Simulation summary

- amorphous HfO2 surface bearing 6.7 OH groups per nm², reaction C3H7O* + H2O → iPrOH + OH* at a full inhibitor layer of isopropanol (bound by iPrOH + OH* → C3H7O* + H2O; 5.0 per nm²), A = 1.19 nm², P = 10 Pa: transition-state theory on r²SCAN+rVV10 (remark: this method missed its lab check on layers' densities and losses; an unconfirmed saddle; one patch of a glass that a learned potential made; other bonds change too; the loss may only thin the layer; the product isn't quite the equation's; the top comes before the co-reactant splits; with estimated vibrations) log10 of the site-normalized net reaction rate in s⁻¹ at 150 °C, with competing channels neglected 2.2, log10 of the site-normalized net reaction rate in s⁻¹ at 250 °C, with competing channels neglected 2.3, log10 of the site-normalized net reaction rate in s⁻¹ at 350 °C, with competing channels neglected 2.5, log10 of the site-normalized net reaction rate in s⁻¹ at 450 °C, with competing channels neglected 2.7